First-principles data

DFT (PBEsol) gives Si5Ge3 (P-43m) a ΔHf of 0.01 eV per atom.

rev-vdW-DF2 predicts that HfSeH2 (R-3m) has a ΔHf of -0.77 eV per atom.

AM05 predicts that WMo2Pt (P42/mmc) (remark: doubtful: it includes the strain energy of another functional's geometry) has a ΔHf of -0.09 eV per atom.

SCAN+rVV10 gives Ba5OSe4 (Immm) (remark: doubtful: it includes the strain energy of another functional's geometry) a ΔHf of -2.35 eV per atom.

HSE06+D3(BJ) predicts that Ge2Te2SSe (Cm) has a ΔHf of -0.13 eV per atom.

WC predicts that TaNb2C (P63/mmc) (remark: doubtful: it includes the strain energy of another functional's geometry) has a ΔHf of -0.27 eV per atom.

hybrid DFT (HSE06) gives RuPt4 (I4/m) a ΔHf of 0.00 eV per atom.

r2SCAN+rVV10 gives NbCoGa2 (P4/mmm) a ΔHf of -0.28 eV per atom.

r2SCAN+D3(BJ) gives LiNaMoO4 (I-4) a ΔHf of -2.21 eV per atom.

DFT (PBEsol) gives CuAlCl4 (I-4) a ΔHf of -1.21 eV per atom.

DFT (PBEsol) predicts that InGaBP3 (Cm) has a ΔHf of -0.18 eV per atom.

r2SCAN+rVV10 gives Sr2RuRhFe2Si4 (C222) a ΔHf of -0.51 eV per atom.

MACE-MPA-0 (machine-learned potential) predicts that TaPd2 (I4/mmm) has a ΔHf of -0.47 eV per atom.

DFT-LDA predicts that Sc2InAl2N5 (R-3m) (remark: doubtful: it includes the strain energy of another functional's geometry) has a ΔHf of -1.49 eV per atom.

DFT (r2SCAN) gives Co2SiGe2 (P-3m1) a ΔHf of -0.07 eV per atom.

DFT (r2SCAN) predicts that NaInCl4 (I-4) has a ΔHf of -1.56 eV per atom.